First-principles data

Task: estimate the HSE06 + SOC result for the In0.8125Ga0.1875As0.1875Sb0.8125/InAlSb (In content 62.5%) interface grown on In0.625Al0.375Sb(001) (remark: a layer has next to no gap).
Answer: barrier height for electrons going from the first layer to the second layer 0.649 eV, barrier height for holes going from the first layer to the second layer 0.0992 eV, calculated band gap Eg of the first layer 0.0103 eV and calculated band gap Eg of the second layer 0.759 eV

Q: What does r2SCAN give for LaMgGa [P-62m]?
A: The work of adhesion Wad on Mg(0001) (r2SCAN) is 1.18 J m-2 and the adhesion-to-cohesion ratio for contact with magnesium (0001) at the r²SCAN level is 0.969.

Q: What does r²SCAN+rVV10 with HSE06 band edges give for the cubic Si(100)/orthorhombic CsPbBr3(010) heterointerface?
A: The barrier height for holes going from the film to the substrate is 0.00909 eV and the barrier height for electrons going from the substrate to the film is -0.542 eV.

Q: What does r²SCAN+rVV10 with HSE06 band edges give for rhombohedral AgScO2(0001) contacted by fcc Au(111), coincidence cell 2 (remark: this method failed a lab check: a barrier's change between two metals on one substrate)?
A: The n-SBH is 2.95 eV and the p-SBH is 0.576 eV.

Task: estimate the r²SCAN+rVV10 result for α-SrTa2O6(001)/cubic Si(110).
Answer: interface separation energy 1.34 J m-2, minimum interfacial distance 1.75 Å and interface dipole -1.99 eV

Q: What does r²SCAN+rVV10 with HSE06 band edges give for P63/mmc MoS2(0001) on Pnma YCrO3(110)?
A: The barrier height for holes going from the film to the substrate is 0.500 eV and the barrier height for electrons going from the substrate to the film is -2.49 eV.

Q: What does r²SCAN+rVV10 give for the Co(0001)/rhombohedral perovskite-type LaAlO3(10−10) interface (remark: this method failed a lab check: a work of adhesion's change between two substrates)?
A: The work of interfacial separation per unit area is 1.21 J m-2, the adhesion work (no more than twice the surface energy of the metal) is 1.21 J m-2 and the θc is 122 degrees.

Task: estimate the r²SCAN+rVV10 with HSE06 band edges result for the cubic Rb3AuO(110)/β-Ba2TiO4(10-1) heterointerface.
Answer: barrier height for holes going from the film to the substrate 1.89 eV and barrier height for electrons going from the substrate to the film -2.90 eV

Task: estimate the r²SCAN+rVV10 result for P4/nmm BiOCl(001) on Pnma InSbS3(001).
Answer: interface separation energy 0.216 J m-2, minimum interfacial distance 3.41 Å and interface dipole -0.0986 eV

Task: estimate the r²SCAN+rVV10 result for P-3m1 HfSe2(0001) on R-3m KDyS2(10-14).
Answer: interface separation energy 0.308 J m-2, minimum interfacial distance 3.23 Å and interface dipole 0.326 eV

Task: estimate the r²SCAN with HSE06 band edges result for a PtGe contact on InAlAs2(110) (remark: this method failed a lab check: a barrier's change between two contacts on one III–V crystal; this method failed a lab check: a barrier's change between two nitrides or other such compounds on Si or Ge).
Answer: n-SBH 0.616 eV and p-SBH 0.745 eV

Task: estimate the r²SCAN+rVV10 result for Fm-3m Co2MnSi(110) on Pmc21 AlInN2(100) [wurtzite (11-20)] (remark: this method failed a lab check: work of separation).
Answer: interface separation energy 2.21 J m-2